DFT results

TiSnSb (Fddd)
functional: DFT (r2SCAN)
ρλ along the worst axis: 27.8 ×10⁻¹⁶ Ω m²

C14H18O10S2 (P-1)
functional: r2SCAN+rVV10
calculated lowest direct bandgap: 3.35 eV

La2SbS (P-3m1)
functional: r2SCAN+rVV10
formation energy per atom: -1.95 eV/atom

SrBiSe2F (P4/nmm)
functional: r2SCAN+rVV10 shifted to the HSE06 gap
calculated offset of the absorption onset above the band gap: 0.00 eV
direct absorption onset at α = 10 μm⁻¹: 1.42 eV
direct absorption coefficient at 589 nm: 61 per μm
maximum theoretical PV efficiency for a 0.5-micrometer-thick absorber (direct absorption only): 31.3 %

Nb2CoIr9 (P4/mmm)
functional: DFT (r2SCAN)
remark: metallic, and in good metals electrons carry most of the heat
B/G ratio: 1.69
vl: 5.56 km s⁻¹
speed of sound (transverse waves): 3.20 km s⁻¹
Debye-averaged speed of sound: 3.55 km s⁻¹
Debye temperature TD: 434 K
minimum lattice thermal conductivity κ_min: 1.1 W/(m K)

C6H8K2O8 (P21/c)
functional: r2SCAN+rVV10
electron effective mass mn* (density of states): 24 m₀
conduction-band effective DOS at 300 K: 2.9e+21 cm⁻³
energy distance from the lowest conduction band to the next: 0.00 eV
hole mass: 5.5 m₀
hole DOS mass mdh: 8.0 m₀
valence-band effective DOS at 300 K: 5.6e+20 cm⁻³

Ca2Ir3ZnAl4 (P-4m2)
functional: DFT (r2SCAN)
electron occupation of the 5d subshell per iridium atom: 8.4
normalized first moment of the occupied Ir 5d projected density of states about EF: -2.70 eV
electron occupation of the 3d subshell per zinc atom: 9.9
normalized first moment of the occupied Zn 3d projected density of states about EF: -7.80 eV
electron occupation of the 3p subshell per aluminum atom: 2.3
normalized first moment of the occupied Al 3p projected density of states about EF: -3.38 eV

Sr3DyRhO6 (R-3c)
functional: hybrid DFT (HSE06)
remark: 4f levels left out
calculated band-gap energy: 4.06 eV